| formula | symmetry | case | theory | remark | conduction band minimum below the vacuum level [eV] |
|---|---|---|---|---|---|
| ZnSO4 | Cmcm | (112) surface, ending in O over O, from the bulk band edges | r²SCAN | - | 3.91 |
| ZnP2N4 | R-3 | (11-20) surface plane, top layer ZnP2, then 6 N, from the bulk band edges | r²SCAN | - | 1.53 |
| ScSbTe3 | Pnma | (102) surface plane, top layer Te, then Sc, from the bulk band edges | HSE06 | - | 4.06 |
| cubic double perovskite Sr2GaSbO6 | - | (100) surface plane, top layer GaSbO4, then Sr2O2, from the bulk band edges | HSE06 | - | 3.74 |
| Ba4PtO6 | R-3c | (01-12) surface plane, top layer half a layer of Ba, then O, from the bulk band edges | r²SCAN | The ionisation energy lies outside the usual range, so it may be wrong | -0.76 |
| Y2WO6 | P212121 | (010) surface, ending in Y over O, from the bulk band edges | HSE06 | - | 2.98 |
| α-potassium holmium double tungstate | - | (001) surface plane, top layer O, then O and O, from the bulk band edges | r²SCAN | 4f levels left out | 3.74 |
| C14H6K2O18Tb2 | P-1 | (001) surface plane, top layer K, then O, from the bulk band edges | HSE06 | 4f levels left out | 3.00 |
| LuYO3 | C2 | (21-1) surface plane, top layer 3 O, then 3 O and 3 O, from the bulk band edges | r²SCAN | - | 1.64 |
| Sc2V2O7 | P-1 | (001) surface plane, top layer O, then ScO, from the bulk band edges | r2SCAN+U | - | 4.10 |
| Al4CON2 | I-42m | (110) surface plane, top layer Al2N2, then Al2CO, from the bulk band edges | HSE06 | - | 2.76 |
| Al5C3N | P63/mmc | (0001) surface, ending in AlN over Al, from the bulk band edges | r²SCAN | - | 2.92 |
| Ba3Y2Cu2PtO10 | C2/m | (100) surface plane, top layer YO2, then O, from the bulk band edges | HSE06 | - | 0.99 |
| KCrV2O7 | P2/c | (210) surface plane, top layer O, then O and O, from the bulk band edges | HSE06 | - | 4.76 |
| Ba7Nb(BO3)6 | R-3 | (10-10) surface plane, top layer 2 O, then BaB2O, from the bulk band edges | r²SCAN | - | 1.17 |
| Sr2YInS5 | Cmc21 | (100) surface, ending in half a plane of Sr2YInS5 over Sr2YInS5, from the bulk band edges | HSE06 | - | 2.87 |
| NaAlTe2 | I4/mcm | (100) surface plane, top layer Te, then NaAl, from the bulk band edges | HSE06 | - | 3.98 |
| CuAuGa2O4 | P-6m2 | (10-12) surface plane, top layer half a layer of O, then CuO, from the bulk band edges | r²SCAN | - | 4.74 |
| Sr2Cu2CoO2Se2 | I4/mmm | (101) surface plane, top layer CoO, then Se, from the bulk band edges | r²SCAN | - | 3.43 |
| CsAgBr2 | Cmcm | (021) surface, ending in Cs over Br, from the bulk band edges | HSE06 | - | 2.59 |
| gadolinium pyrosilicate | P21/c | (010) surface plane, top layer O (out of GdO), then half a layer of O, half a layer of O, Si, O, Gd (out of GdO) and GdSiO, from the bulk band edges | HSE06 | - | 2.27 |
| AgZn2InTe4 | I-42m | (110) surface plane, top layer AgInTe2, then Zn2Te2, from the bulk band edges | HSE06 | - | 3.90 |
| Ca5AgO6 | C2/m | (131) surface, ending in Ca5AgO6 over Ca5AgO6, from the bulk band edges | HSE06 | - | 2.92 |
| AgSnVO5 | C2/c | (100) surface, ending in O over O and AgSnVO, from the bulk band edges | r²SCAN | - | 4.92 |